{"compound": "monoclinic Cr2O(PO4)", "space_group": "C2/c", "method": "r2SCAN+U", "formation energy [eV per atom]": -2.33}
{"compound": "hexagonal MgBe3SiP4", "space_group": "P63mc", "method": "r²SCAN", "formation energy [eV per atom]": -0.37}
{"compound": "alpha-MnSe", "space_group": "Fm-3m", "method": "r2SCAN+rVV10", "formation energy [eV per atom]": -0.90, "experiment": "formation enthalpy = -171.5 kJ/mol (α, 298.15 K)"}
{"compound": "Mo2SiO6", "space_group": "Pnma", "method": "r²SCAN", "formation energy [eV per atom]": -2.30}
{"compound": "tetragonal Bi2CoTe5", "space_group": "I4/mmm", "method": "r2SCAN+rVV10", "formation energy [eV per atom]": 0.01}
{"compound": "monoclinic WO3(NO)(NO3)", "space_group": "Cm", "method": "r2SCAN+rVV10", "formation energy [eV per atom]": -0.91}
{"compound": "tetragonal ZrAu2Al2", "space_group": "I4/mmm", "method": "r²SCAN", "formation energy [eV per atom]": -0.45}
{"compound": "orthorhombic Y3NiO6", "space_group": "Cmc21", "method": "r2SCAN+U", "formation energy [eV per atom]": -3.17}
{"compound": "tetragonal SrCaSi2F12", "space_group": "P-42m", "method": "r²SCAN", "formation energy [eV per atom]": -3.76}
{"compound": "monoclinic Ag3GaSiO5", "space_group": "P21/c", "method": "r²SCAN", "formation energy [eV per atom]": -1.47}
{"compound": "cubic AgGe4As3", "space_group": "P-43m", "method": "r²SCAN", "formation energy [eV per atom]": 0.17}
{"compound": "hexagonal C3N4", "space_group": "P63/mmc", "system": "ISPIN = 1", "method": "r2SCAN+rVV10", "formation energy [eV per atom]": 0.26}
{"compound": "monoclinic CoMo2S4", "space_group": "C2/m", "method": "r²SCAN", "formation energy [eV per atom]": -0.74}
{"compound": "La2Mg3N4", "space_group": "R-3m", "method": "r²SCAN", "formation energy [eV per atom]": -1.12}
{"compound": "Rh2Si", "space_group": "Fm-3m", "method": "GGA-PBEsol", "formation energy [eV per atom]": -0.69}
{"compound": "hexagonal NiRh4Bi5", "space_group": "P-6m2", "method": "r2SCAN+rVV10", "formation energy [eV per atom]": -0.16}
{"compound": "Mg2Ti3", "space_group": "I4/mmm", "method": "r²SCAN", "formation energy [eV per atom]": 0.08}
{"compound": "tetragonal HfGeS", "space_group": "P4/nmm", "method": "r²SCAN", "formation energy [eV per atom]": -1.18}
{"compound": "SnNbF6", "space_group": "R-3", "method": "r2SCAN+rVV10", "formation energy [eV per atom]": -2.94}
{"compound": "orthorhombic Ni2WO6", "space_group": "Pbcn", "method": "r2SCAN+U", "formation energy [eV per atom]": -1.44}
{"compound": "rhombohedral Ba3Mn2As2Te2", "space_group": "R-3m", "method": "HSE", "formation energy [eV per atom]": -1.38}
{"compound": "Al2B5", "space_group": "P21/m", "method": "r²SCAN", "formation energy [eV per atom]": -0.04}
{"compound": "triclinic In2SnO5", "space_group": "P1", "method": "r2SCAN+rVV10", "formation energy [eV per atom]": -1.87}
{"compound": "tetragonal Pd14Ag4Hg16Cd15S10", "space_group": "P-4m2", "method": "r2SCAN+rVV10", "formation energy [eV per atom]": -0.39}
{"compound": "MgSc3GeN5", "space_group": "Pm", "method": "r²SCAN", "formation energy [eV per atom]": -1.34}
{"compound": "tetragonal ZnPd2SiO5", "space_group": "I41/a", "method": "r²SCAN", "formation energy [eV per atom]": -1.45}
{"compound": "hexagonal Ca4AuSb3", "space_group": "P63/mmc", "method": "r²SCAN", "formation energy [eV per atom]": -0.98}
{"compound": "MnO3", "space_group": "P2/c", "method": "GGA-PBEsol", "formation energy [eV per atom]": -1.06}
{"compound": "rhombohedral LaYAl2O6", "space_group": "R32", "method": "r²SCAN", "formation energy [eV per atom]": -3.60}
{"compound": "BiAl2O5", "space_group": "Pnma", "system": "no spin", "method": "r2SCAN+rVV10", "formation energy [eV per atom]": -2.50}
{"compound": "orthorhombic BaGe", "space_group": "Cmcm", "system": "ISPIN = 1", "method": "r²SCAN", "formation energy [eV per atom]": -0.72}
{"compound": "monoclinic Ag2SeO3", "space_group": "P21/c", "system": "ISPIN = 1", "method": "r2SCAN+rVV10", "formation energy [eV per atom]": -0.57, "experiment": "Ag2SeO3 (P21/c): formation enthalpy = -87.3 kcal/mol (298 K)"}